When the etch step (*O)2SiF2 + ClF3(g) → (*O)SiF3 + *OClF2 (ClF3 breaking the Si-O back bond) on (0001) face of alpha-quartz SiO2 bearing 9.7 geminal silanols per square nanometer (periodic slab with a lateral area of 1.44 nm²) is calculated with HSE06-D3(BJ)//r2SCAN+rVV10 (remark: not checked against measurements), the ΔE_ads prior to reaction (< 0 when bound) is -0.47 eV and the ΔE_rxn from isolated reactants to product is 0.71 eV.